DFT results

CrTi₂Se₄ (space group No. 12)
functional: r²SCAN
stiffness coefficient c44: 46.3 GPa
stiffness coefficient c55: 42.9 GPa
stiffness coefficient c66: 32.3 GPa
stiffness coefficient c15: -6.5 GPa
stiffness coefficient c25: 0.9 GPa
stiffness coefficient c35: 1.7 GPa

Mg5AgAl (space group C2/c)
functional: r²SCAN
abs. cross section per particle volume (small sphere in water, 400–700 nm): 6.8 μm²/μm³
abs. cross section per particle volume (small sphere in water, 700–1350 nm): 1.7 μm²/μm³

CuAg₈Zn₂ (space group No. 12)
functional: r²SCAN
Cu 3d partial density of states at the Fermi level per eV per Cu atom: 0.090
Ag 4d partial density of states at the Fermi level per eV per Ag atom: 0.040
Zn 3d partial density of states at the Fermi level per eV per Zn atom: 0.005

La₂RuSn₄ (space group No. 38), 119Sn Mössbauer spectrum
functional: r²SCAN
site-averaged isomer shift δ_IS (CaSnO₃ or SnO₂ reference): 2.03 mm/s

RbBiS₂ (space group No. 160)
functional: r2SCAN shifted to the HSE06 gap + spin-orbit coupling
computed absorption onset energy minus bandgap: 0.41 eV
E_onset (direct absorption, α = 10/μm): 2.28 eV
direct absorption coefficient at 589 nm: 3.6 per μm
theoretical maximum power conversion efficiency of a 0.5 μm thick solar cell from direct absorption: 18.2 %

TiNi15Sn4 (space group P4/mmm)
functional: r²SCAN
shear elastic modulus: 87.6 GPa
tensile modulus: 228 GPa
Poisson's ratio (μ): 0.30
crystal density: 9.47 g/cc
bulk modulus B: 192 GPa
universal anisotropy index (5G_V/G_R + K_V/K_R − 6): 0.54

Na₂LiGaAs₂ (space group No. 64)
functional: r²SCAN
r²SCAN energy gap without spin-orbit interaction: 1.33 eV

ZrInBi (space group No. 129)
functional: r2SCAN+rVV10
stiffness coefficient c11: 117 GPa
stiffness coefficient c12: 52.6 GPa
stiffness coefficient c13: 27.1 GPa
stiffness coefficient c33: 106 GPa
stiffness coefficient c44: 24.6 GPa
stiffness coefficient c66: 74.1 GPa